Q: What does GFN1-xTB (tight binding) give for 3R-MoSSe in R3m, #160 (+1% [11-20] uniaxial strain)?
A: The strain energy is 0.750 meV per atom and the stress along the uniaxial loading direction (positive for tension) is 1.256 GPa.